Computed values

Task: estimate the r2SCAN result for ThPd2 (space group I4/mmm).
Answer: density 11.76 g/cm3, energy relative to the most stable decomposition products -8 meV/atom, E_coh per atom 5.63 eV atom⁻¹ and total DOS at the Fermi energy 0.37 per eV per atom

Q: What does r2SCAN give for ThAlSi2 (space group P-3m1)?
A: The density is 6.27 g/cm3, the energy relative to the most stable decomposition products is -4 meV/atom, the E_coh per atom is 5.19 eV atom⁻¹ and the total DOS at the Fermi energy is 0.42 per eV per atom.

Q: What does r2SCAN give for Ac3Al3Si3O12N2 (space group C2)?
A: The density is 6.10 g/cm3, the energy relative to the most stable decomposition products is 16 meV/atom and the E_coh per atom is 6.59 eV atom⁻¹.

Task: estimate the r2SCAN result for IrMgSb (space group F-43m, no. 216).
Answer: density 9.35 g/cm3, energy relative to the most stable decomposition products -13 meV/atom, E_coh per atom 4.24 eV atom⁻¹ and total DOS at the Fermi energy 0.57 per eV per atom

Q: What does r²SCAN+rVV10 give for K2HfI6 (space group R-3)?
A: The density is 4.60 g/cm3, the energy relative to the most stable decomposition products is 18 meV/atom and the E_coh per atom is 3.25 eV atom⁻¹.

Q: What does r²SCAN+rVV10 give for As3Sn4 (space group R-3m, no. 166)?
A: The density is 6.66 g/cm3, the energy relative to the most stable decomposition products is -7 meV/atom, the E_coh per atom is 3.38 eV atom⁻¹ and the total DOS at the Fermi energy is 0.26 per eV per atom.

Task: estimate the PBE result for IrSi (space group P63/mmc).
Answer: density 12.00 g/cm3, energy relative to the most stable decomposition products 150 meV/atom, E_coh per atom 6.48 eV atom⁻¹ and total DOS at the Fermi energy 0.36 per eV per atom
As measured, IrSi (Pnma) has a density of 13.1 g/cm³.

Task: estimate the PBEsol result for GaLaZn (space group P63mc, no. 186).
Answer: density 6.82 g/cm3 and total DOS at the Fermi energy 0.11 per eV per atom

Q: What does r2SCAN give for BeRh2O4 (space group Fd-3m)?
A: The density is 6.92 g/cm3 and the E_coh per atom is 5.08 eV atom⁻¹.

Task: estimate the r2SCAN result for Cs2ZrO3 (space group Cmc21).
Answer: density 4.29 g/cm3, energy relative to the most stable decomposition products 77 meV/atom and E_coh per atom 5.19 eV atom⁻¹
In experiments on Cs2ZrO3 (orthorhombic, Cmcm), the density is 5.2 g/cm³ (theoretical (X-ray) density).

Task: estimate the r2SCAN result for InNi4Pr (space group F-43m, no. 216).
Answer: density 9.09 g/cm3, energy relative to the most stable decomposition products 31 meV/atom and total DOS at the Fermi energy 0.58 per eV per atom

Q: What does r2SCAN give for Tl3TaSe4 (space group I-43m)?
A: The density is 7.27 g/cm3, the energy relative to the most stable decomposition products is -63 meV/atom and the E_coh per atom is 3.75 eV atom⁻¹.

Task: estimate the r²SCAN+rVV10 result for PbAcI (space group P-3m1).
Answer: density 7.49 g/cm3, energy relative to the most stable decomposition products 161 meV/atom, E_coh per atom 3.84 eV atom⁻¹ and total DOS at the Fermi energy 0.37 per eV per atom

Task: estimate the rev-vdW-DF2 result for Zr2BI2 (space group R-3m).
Answer: density 6.21 g/cm3, energy relative to the most stable decomposition products 1 meV/atom and total DOS at the Fermi energy 0.31 per eV per atom

Q: What does PBE give for CsCl-type GaIr (space group Pm-3m, no. 221)?
A: The density is 15.23 g/cm3, the energy relative to the most stable decomposition products is 4 meV/atom, the E_coh per atom is 5.34 eV atom⁻¹ and the total DOS at the Fermi energy is 0.29 per eV per atom.

Q: What does r2SCAN give for Al3AuOs2 (space group P4/mmm, no. 123)?
A: The density is 12.84 g/cm3, the energy relative to the most stable decomposition products is 0 meV/atom, the E_coh per atom is 5.56 eV atom⁻¹ and the total DOS at the Fermi energy is 0.25 per eV per atom.

Q: What does rev-vdW-DF2 give for Zn2PtCl8 (space group P-3)?
A: The density is 3.71 g/cm3 and the energy relative to the most stable decomposition products is 136 meV/atom.

Task: estimate the r2SCAN result for PtPb2 (space group I4/mcm).
Answer: density 14.15 g/cm3, energy relative to the most stable decomposition products 61 meV/atom, E_coh per atom 3.94 eV atom⁻¹ and total DOS at the Fermi energy 0.48 per eV per atom

Task: estimate the r2SCAN result for LaPbSbTh (space group R3m, no. 160).
Answer: density 8.40 g/cm3, energy relative to the most stable decomposition products 18 meV/atom, E_coh per atom 4.80 eV atom⁻¹ and total DOS at the Fermi energy 0.18 per eV per atom

Task: estimate the r2SCAN result for AlIr7 (space group Cmmm, no. 65).
Answer: density 20.18 g/cm3, E_coh per atom 6.90 eV atom⁻¹ and total DOS at the Fermi energy 0.628 per eV per atom

Task: estimate the r²SCAN+rVV10 result for Au3TaTe4 (space group P-43m).
Answer: density 8.88 g/cm3, energy relative to the most stable decomposition products 5 meV/atom and E_coh per atom 3.92 eV atom⁻¹

Q: What does r2SCAN give for Cd4Pt4Si (space group Cmmm, no. 65)?
A: The density is 13.37 g/cm3, the energy relative to the most stable decomposition products is 118 meV/atom, the E_coh per atom is 3.91 eV atom⁻¹ and the total DOS at the Fermi energy is 0.27 per eV per atom.

Task: estimate the r2SCAN result for Ni4PbTb (space group F-43m, no. 216).
Answer: density 11.31 g/cm3, energy relative to the most stable decomposition products 73 meV/atom and total DOS at the Fermi energy 0.84 per eV per atom

Task: estimate the r2SCAN result for Cd2K10O7 (space group P-1, no. 2).
Answer: density 2.94 g/cm3, energy relative to the most stable decomposition products 53 meV/atom and E_coh per atom 2.82 eV atom⁻¹